Calculated properties

According to phonons alone in r2SCAN, at 300 K, LuCo2Si2 (I4/mmm) has a mean free path of conduction electrons at 300 K with the r2SCAN meta-GGA of 13.5 nm.
At the r2SCAN level, a (10-10)-oriented hexagonal HfTiN2 surface (P63/mmc, #194) shows a γ_surf of 2.17 J m⁻².
According to r2SCAN+U, rhombohedral MgMn(CO3)2 (R-3, #148) has a B0 of 115 GPa.
At the r2SCAN level, tetragonal MgTaNb2O3 (P4/mmm, #123) shows a volume per atom of 11.8 Å³/atom.
According to Boltzmann equation in r2SCAN+U, with Al's mass set to 52, monoclinic AlCrO2(OH)2 (Pm, #6) (temperature: 300, grain: 20, mass of: Al, mass: 52.0) (remark: without scattering by spins) has a b-axis lattice thermal conductivity κl at T = 300 K from Boltzmann transport theory in r2SCAN+U, with one element assigned a different mass of 33.50 W/(m K), a c-axis lattice thermal conductivity at 300 K from the Boltzmann transport equation in r2SCAN+U with the atomic mass of one element modified of 23.24 W/(m K) and an average lattice thermal conductivity for a grain size of 20 nm at 300 K (BTE, r2SCAN+U, atomic mass of one element changed) of 9.03 W/(m K).
At the r2SCAN+rVV10 level, Bi8Se (P-3m1) shows an intermediate principal plasma energy normalized to the largest of 1, a solar absorptance of a flat surface of 14 %, a daylight transmittance at a film thickness of 10 nm of 17 %, a −ε′/ε″ (633 nm) of 2.04, a spectral reflectance at 633 nm of 87 % and a difference in %R between polarizations (λ = 633 nm) of 0 points.
At the r2SCANh level, trigonal CuTcO4 (P3121, #152) shows a calculated smallest direct gap of 1.96 eV, a calculated Eg (with SOC) of 1.87 eV, a volumetric mass density of 3.78 g/cm3 and a decomposition energy (negative if stable) of 51 meV per atom.
At the r2SCAN level, rhombohedral LiCu3S8 (R-3, #148) shows a difference in %R between polarizations (λ = 633 nm) of 17 points, an average interband ε2 from 800 to 2500 nm of 12.0, a ⟨σ_abs⟩/V over the 700–1350 nm band for a small sphere in H₂O of 26.0 μm² per μm³ and a ⟨σ_abs⟩/V over the 400–700 nm band for a small sphere in H₂O of 13.3 μm² per μm³.